Simulation summary

Within r²SCAN, orthorhombic HfW2O6 (space group Pbcn) is found to have a density ρ of 10.40 g cm⁻³, an E_compound − E_competing phases of 170 meV/atom, an E_coh of 6.87 eV/atom and an electronic density of states at the Fermi level N(E_F) of 0.05 per eV per atom.

hexagonal Nb3Ge2N2 (space group P-6m2) was studied in r²SCAN, where its mean atomic volume equals 13.5 Å³/atom.

Within r²SCAN, monoclinic Ni10Ir5OsTe32 (space group C2/m) is found to have a mean atomic volume of 24.2 Å³/atom.

Within r²SCAN, hexagonal LiTi3O2 (space group P63/mmc) is found to have a mean atomic volume of 11.9 Å³/atom.

TlCu4Mg8Al3Se16 (space group P-4m2) was studied in r2SCANh, where its computed band gap with SOC equals 1.67 eV, its density ρ equals 4.26 g cm⁻³ and its E_compound − E_competing phases equals 23 meV/atom.

Within r²SCAN, monoclinic CaCeNb2O8 (space group C2) is found to have a computed lowest direct bandgap of 1.96 eV.

Within r2SCAN+rVV10, monoclinic SbAsO3 (space group Cc) is found to have a G of 11 GPa and an E of 28 GPa.

Within HSE06, Tl3InO6 (space group Ibca) is found to have an E_form of -0.84 eV/atom.